| Crystal | Space group | Theory | r2SCAN0 band gap [eV] |
|---|---|---|---|
| monoclinic Sr5PbNb36O96 | C2 | r2SCAN0 | 4.43 |